At the HSE06 hybrid DFT level, a Si vacancy near the interface of Si2N2O on Si(001) (3.5 Å into the Si from interface 1, at a site bonded to 4 Si) (remark: one site in one model; a nearby site is lower; a lower state of another sort isn't counted; a broken-symmetry spin state; this method missed its lab check) shows a U_eff (q = +1) of 0.35 eV, a U_eff (q = 0) of 0.69 eV, a U_eff (q = -1) of 0.35 eV and a U_eff (q = -2) of 0.42 eV. According to HSE06 hybrid DFT, near-interface N_O in an a-HfO2/a-InGa3Zn2O8 stack (1.9 Å into the amorphous HfO2 from interface 1, at a site bonded to 3 Hf + 1 Zn) (remark: one site in one model; includes a wider rearrangement of the stack; this method missed its lab check) has a U_eff (q = +1) of 1.04 eV and a U_eff (q = 0) of -1.10 eV. According to r2SCAN meta-GGA, V_Si close to the interface between nitrided SiO2 and the polar faces of 4H-SiC (3.8 Å into the 4H-SiC from interface 2, the C face, (000-1), of 4H-SiC against nitrided SiO2, at a site bonded to 4 C) (remark: one site in one model; the same calculation in HSE06 missed its lab check) has a U_eff (q = -2) of 0.42 eV and a U_eff (q = -3) of 0.57 eV. According to HSE06 hybrid DFT, an O vacancy near the interface of orthorhombic HfO2(100) on amorphous SiO2 (3.0 Å into the orthorhombic HfO2 from interface 1, at a site bonded to 4 Hf) (remark: one site in one model; this method missed its lab check) has a U_eff (q = +1) of 0.10 eV, a U_eff (q = 0) of 1.30 eV and a U_eff (q = -1) of -0.17 eV.